Simulation summary

## wurtzite-type Al0.83Sc0.17N with lanthanum substituted on 2.08% of the cation sites, zero external stress, random alloy modelled by one Al39Sc8LaN48 SQS
r²SCAN+rVV10 results
mean Bader charge of Al: 2.49 e
mean Bader charge of La: 1.77 e
mean Bader charge of Sc: 1.88 e
mean Bader charge of N: -2.38 e

## wurtzite-type AlN with beryllium substituted on 25% and hafnium on 25% of the cation sites, zero external stress, random alloy modelled by one Al24Be12Hf12N48 SQS
r²SCAN+rVV10 results
mean Bader charge of Al: 2.50 e
mean Bader charge of Be: 1.73 e
mean Bader charge of Hf: 2.34 e
mean Bader charge of N: -2.27 e

## magnesium and tantalum co-doped AlN, hexagonal BN-like polymorph with planarity enforced, 25% and 12.5% of cation sites respectively, zero external stress, random alloy modelled by one Al30Mg12Ta6N48 SQS
r²SCAN+rVV10 results
mean Bader charge of Al: 2.52 e
mean Bader charge of Ta: 2.55 e
mean Bader charge of Mg: 1.71 e
mean Bader charge of N: -2.32 e

## wurtzite-type Al0.67Sc0.33N with yttrium substituted on 8.33% of the cation sites, (0001) thin film under 0% biaxial strain, one quasirandom Al28Sc16Y4N48 supercell
r²SCAN+rVV10 results
mean Bader charge of Al: 2.49 e
mean Bader charge of Sc: 1.88 e
mean Bader charge of Y: 1.96 e
mean Bader charge of N: -2.24 e